Simulation summary

crystal & space group & theory & remark & ΔH$_{f}$ [eV atom⁻¹] \\
\hline
Cu$_{3}$Ni & P4/mmm, tetragonal & RPA@PBEsol & doubtful: it includes the strain energy of another functional's geometry & 0.02 \\
HfZrSe$_{3}$Te & Pm, monoclinic & MS-B86bl & doubtful: it includes the strain energy of another functional's geometry & -1.21 \\